First-principles data

r²SCAN with HSE06 band edges predicts that a Sc self-interstitial (Sc$_{\mathrm{i}}$) in rhombohedral scandium carbodiimide (R-3c) (remark: further charges may be stable) has a transition level above valence band (+3/+2) of 2.71 eV, a transition level below conduction band (+3/+2) of 1.95 eV, a transition level above valence band (+2/+1) of 2.81 eV, a transition level below conduction band (+2/+1) of 1.86 eV, a transition level above valence band (+1/-1) of 3.74 eV and a transition level below conduction band (+1/-1) of 0.93 eV.
HSE06 hybrid DFT predicts that the Zn–Cl complex (ZnCu–ClO) in cuprite (dicopper oxide) (remark: Cl_O–Zn_Cu(+2) is lower with its parts further apart) has a transition level above valence band (+2/+1) of 0.23 eV and a transition level below conduction band (+2/+1) of 1.80 eV.
r²SCAN with HSE06 band edges gives Mg on Al's site in Al4GeO8 (C2/m) (site 4i at 0.24 0 0.64) (remark: further charges may be stable) a transition level above valence band (0/-1) of 1.70 eV and a transition level below conduction band (0/-1) of 4.25 eV.
r²SCAN with HSE06 band edges predicts that Si incorporated on the Ga sublattice (SiGa) in triclinic Ga1 Lu5 S9 (P-1) has a transition level above valence band (+1/0) of 2.71 eV and a transition level below conduction band (+1/0) of 0.05 eV.
DD-RSH-CAM gives a N vacancy defect (VN) in tetragonal Al2 Be1 N4 Si1 (I-42m) a transition level above valence band (+3/+2) of 1.43 eV, a transition level below conduction band (+3/+2) of 4.23 eV, a transition level above valence band (+2/+1) of 1.58 eV, a transition level below conduction band (+2/+1) of 4.08 eV, a transition level above valence band (+1/0) of 4.80 eV and a transition level below conduction band (+1/0) of 0.86 eV.
HSE06 hybrid DFT gives Li on Ca's site in Ba2CaF6 (Immm) (remark: further charges may be stable) a transition level above valence band (+1/0) of 0.86 eV, a transition level below conduction band (+1/0) of 7.80 eV, a transition level above valence band (0/-1) of 1.44 eV and a transition level below conduction band (0/-1) of 7.22 eV.
PBE0 predicts that the Zr–Nb complex (ZrHf–NbHf) in monoclinic hafnium dioxide has a transition level above valence band (+1/0) of 4.13 eV and a transition level above valence band (0/-1) of 4.88 eV.
HSE06 hybrid DFT gives Ge on Ga's site next to a vacancy of Ga in β-Ga2O3 (C2/m) a transition level above valence band (0/-2) of 1.58 eV and a transition level below conduction band (0/-2) of 2.60 eV.